Calculated properties

1. interstitial hydrogen in low-density amorphous InGaZnO4 (5.53 g/cm³), independent structural model 4 with 168 atoms: HSE06 (relaxed in HSE06) + transition-state theory with r2SCAN prefactors (remark: a learned potential made the glass; the activation energy is too high, to judge by measurements; corrected for the glass's own relaxation) log₁₀ Dq (cm² s⁻¹), q = +1, at 100 °C -18.6, log₁₀ Dq (cm² s⁻¹), q = +1, at 200 °C -15.1, log₁₀ Dq (cm² s⁻¹), q = +1, at 300 °C -12.8, log₁₀ Dq (cm² s⁻¹), q = +1, at 400 °C -11.2